Calculated properties

Crystal & Symmetry & Method & Remark & Formation energy per atom [eV per atom] \\
\hline
WHfS4 & P-3m1 & r²SCAN & doubtful: it includes the strain energy of another functional's geometry & -1.17 \\